Q: What does PBE give for HfTiN2 in P-6m2?
A: The N(E) within ~0.2 eV of E<sub>F</sub> is 0.268 states/eV per atom.

Task: estimate the optB88-vdW result for Ag in Fm-3m (remark: doubtful).
Answer: E − E(R-3m) 2.06 meV per atom

Task: estimate the GFN1-xTB (tight binding) result for InGaAlP<sub>3</sub> in Imm2, orthorhombic ((001) biaxial strain, ε<sub>∥</sub> = +2%, ε<sub>⊥</sub> = 0).
Answer: strain energy 8.745 meV per atom and average in-plane stress (σ<sub>xx</sub> + σ<sub>yy</sub>)/2 (tensile > 0) 2.887 GPa

Task: estimate the PBEsol result for YSc<sub>2</sub>InN<sub>4</sub> in I4/mmm, tetragonal.
Answer: second-order elastic constant C<sub>33</sub> 339.8 GPa and second-order elastic constant C<sub>44</sub> 126.3 GPa

Task: estimate the PET-OMAD-S (machine-learned potential) result for Ti3AlC2 in P63/mmc (-2% biaxial strain in the (0001) plane).
Answer: mean atomic volume 12 A^3/atom

Task: estimate the HSE06 result for a sheet of Ge2PBr (-2.4% biaxial strain in its plane).
Answer: conduction band minimum below the vacuum level 4.2 eV

Q: What does r²SCAN give for HfZrTi2S8 in Cmm2 (remark: doubtful)?
A: The electron band mass is 0.32 m0.

Q: What does SevenNet-0+D3(BJ) (machine-learned potential) give for Hf3S4Se2 in P-3m1 (+0.5% biaxial strain in the (0001) plane)?
A: The strain energy is 0.511 meV per atom and the average in-plane stress (σ<sub>xx</sub> + σ<sub>yy</sub>)/2 (tensile > 0) is 0.729 GPa.

Q: What does r²SCAN give for SnSi<sub>5</sub>C<sub>2</sub> in Cm, monoclinic (under biaxial strain of +3% in the (001) plane)?
A: The N(E) within ~0.2 eV of E<sub>F</sub> is 0.050 states/eV per atom, the strain energy is 21.59 meV per atom and the average in-plane stress (σ<sub>xx</sub> + σ<sub>yy</sub>)/2 (tensile > 0) is 6.856 GPa.

Task: estimate the HSE06 result for TiSn<sub>3</sub>S<sub>8</sub> in R-3m, rhombohedral ([1-100] axis strained uniaxially by +2%).
Answer: calculated minimum direct band gap 1.404 eV

Q: What does PET-OMat-S (machine-learned potential) give for Al<sub>2</sub>AsSb in P3m1, trigonal ((0001) biaxial strain, ε<sub>∥</sub> = -3%, ε<sub>⊥</sub> = 0)?
A: The strain energy is 22.40 meV per atom and the average in-plane stress (σ<sub>xx</sub> + σ<sub>yy</sub>)/2 (tensile > 0) is -4.752 GPa.

Task: estimate the RPBE result for NiCu in Pmma, orthorhombic.
Answer: mean atomic volume 12 A^3/atom

Q: What does r²SCAN give for Na2PdI6 in I4/mmm?
A: The formation energy per atom is -0.8 eV atom⁻¹.

Q: What does vdW-DF-cx give for SbVS<sub>4</sub> in P-6m2, hexagonal (FM)?
A: The magnetic moment per atom is 0.1 μB/atom.

Task: estimate the MACE-MPA-0 (machine-learned potential) result for SnSiO<sub>4</sub> in P2<sub>1</sub>, monoclinic (applied [100]–[010] shear of +3.6%).
Answer: strain energy 1.322 meV per atom and shear stress 0.746 GPa

Task: estimate the PBE+D3(BJ) result for MnBi<sub>2</sub>Te<sub>4</sub> in R-3m, rhombohedral ([11-20] axis strained uniaxially by +4.5%) (remark: not the ground state).
Answer: magnetic moment per atom 0.7 μB/atom

Task: estimate the LDA result for LaCo<sub>2</sub>B<sub>2</sub> in I4/mmm, tetragonal (under biaxial strain of +1.6% in the (001) plane).
Answer: mean atomic volume 13 A^3/atom

Q: What does LDA give for NiAs-type scandium monotelluride ((0001) biaxial strain, ε<sub>∥</sub> = +3%, ε<sub>⊥</sub> = 0)?
A: The N(E) within ~0.2 eV of E<sub>F</sub> is 0.833 states/eV per atom.

Q: What does r²SCAN give for BaMn2P2 in I4/mmm (remark: doubtful: it includes the strain energy of another functional's geometry)?
A: The formation energy per atom is -0.8 eV atom⁻¹.

Task: estimate the MS2 result for NbWCN in Pmm2, orthorhombic.
Answer: N(E) within ~0.2 eV of E<sub>F</sub> 0.109 states/eV per atom

Task: estimate the PBE result for Sr2HfGeO6 in Fm-3m.
Answer: mean atomic volume 13 A^3/atom

Task: estimate the rev-vdW-DF2 result for Sn<sub>2</sub>SiC in P-6m2, hexagonal.
Answer: N(E) within ~0.2 eV of E<sub>F</sub> 0.450 states/eV per atom and mean magnitude of the group velocity on the Fermi surface 3.830 10⁵ m/s

Task: estimate the r²SCAN result for SnSi<sub>2</sub> in I4/mmm, tetragonal.
Answer: volumetric mass density 4.924 g cm⁻³, mean nearest-neighbor separation 2.637 Å, cell parameter a 3.372 Å, c-axis length 10.37 Å and minimum pair distance r<sub>min</sub> around Sn sites 2.942 Å

Q: What does r²SCAN give for BaCaHfZrO<sub>6</sub> in I-4, tetragonal ((100) biaxial strain, ε<sub>∥</sub> = +1%, ε<sub>⊥</sub> = 0)?
A: The strain energy is 3.147 meV per atom and the average in-plane stress (σ<sub>xx</sub> + σ<sub>yy</sub>)/2 (tensile > 0) is 3.967 GPa.

Q: What does PBEsol give for Ni<sub>2</sub>NH in P-4m2, tetragonal (external pressure of 8 GPa)?
A: The ΔV/V is -3.820 %.

Q: What does SevenNet-0 (machine-learned potential) give for Ca<sub>3</sub>GeAs in Pm-3m, cubic?
A: The bulk modulus is 31 GPa.

Task: estimate the HSE06 result for PbSbAsO<sub>6</sub> in P312, trigonal (under biaxial strain of +2.4% in the (0001) plane).
Answer: calculated minimum direct band gap 3.215 eV

Q: What does PBE give for Heusler YAu<sub>2</sub>In?
A: The wavenumber of the lowest-lying optical phonon at the Brillouin zone centre (negative if imaginary) is 66.15 1/cm.

Task: estimate the PBEsol result for InAl3O6 in R3 (+2.4% biaxial strain in the (0001) plane).
Answer: lattice strain perpendicular to the (0001) planes -1.456 %

Task: estimate the PBEsol result for Li<sub>2</sub>MnFeO<sub>4</sub> in P2, monoclinic ([010] axis strained uniaxially by -0.75%).
Answer: max. atomic spin moment m<sub>s</sub> 3.580 μB, strain energy 0.263 meV per atom and uniaxial normal stress (compression negative) -1.033 GPa

Task: estimate the PBEsol result for Sb<sub>10</sub>Te<sub>3</sub> in R-3m, rhombohedral (under biaxial strain of +1.5% in the (0001) plane).
Answer: lattice strain perpendicular to the (0001) planes -1.596 %

Task: estimate the PW91 result for La<sub>4</sub>N<sub>2</sub>S<sub>3</sub> in Pnnm, orthorhombic.
Answer: electron band mass 0.95 m0